{"compound": "HCOOH* → HCOO* + H* on Ru(0001) precovered with 2.9 CH₂CHCH₂/nm²", "system": "slab cell with a surface area of 1.02 nm²", "method": "rev-vdW-DF2", "remark": "this method missed its lab check on clean surfaces' barriers; any barrier to entering the layer is left out", "energy of the transition state relative to the gas-phase reactant [eV]": -0.69}
{"compound": "surface step AlH₃(N(CH₃)₃)* → H* + AlH₂(N(CH₃)₃)* on Cl-precovered Mo(110) (8.0 Cl per nm²)", "system": "slab cell with a surface area of 1.12 nm²", "method": "rev-vdW-DF2", "remark": "this method missed its lab check on clean surfaces' barriers; the barrier may be too high, as the path starts above the reactants' lowest state; the saddle has no imaginary mode on a rigid slab; the layer rearranges into a higher form than its reference, and a lower one may exist", "energy of the transition state relative to the gas-phase reactant [eV]": -1.32, "energy of the transition state less that on the clean surface, both relative to the gas [eV]": 2.13}
{"compound": "the reaction Ir(Me-amd)(CO)2* → Ir(CH3NC(CH3)NCH2)(CO)2* + H* on Ir(111) precovered with 5.0 C2H5 per nm²", "system": "1.61 nm² cell, Me-amd: N,N'-dimethylacetamidinate", "method": "RPBE//rev-vdW-DF2", "energy of the transition state relative to the gas-phase reactant [eV]": 3.00, "energy of the transition state less that on the clean surface, both relative to the gas [eV]": 3.18}